Calculated properties

r2SCAN shifted to the HSE06 gap run on CuLaO3 [No. 62] finished: theoretical offset of the absorption onset above the band gap = 0.57 eV, lowest photon energy with direct absorption coefficient α_dir ≥ 10 μm⁻¹ = 2.29 eV, direct absorption coefficient at 589 nm = 0.00 per μm, ideal solar conversion efficiency of a 0.5 micron thick PV cell without phonon-assisted absorption = 12.3 %